We ran LAK on r2SCAN geometries on crystalline InGaZnO₄ (R3m) containing 7.7×10²⁰ cm⁻³ of substitutional Si on 6.25% of the Zn positions (crystalline, Ga and Zn in distinct layers, ordered neutral dopants, lattice constants fixed at pristine r2SCAN values, dopant site symmetry m, SOC neglected) (remark: not checked against measurements) and found that its calculated band gap of the undoped host is 1.978 eV.
When P6_3mc GaN with a substitutional Ge_N concentration of 9.2×10²⁰ cm⁻³ (2.08% of N sites) (periodic neutral impurities, r2SCAN lattice of the undoped host, spin-orbit coupling neglected) is calculated with TASK on r2SCAN geometries (remark: not checked against measurements), the calculated band gap of the undoped host is 2.980 eV.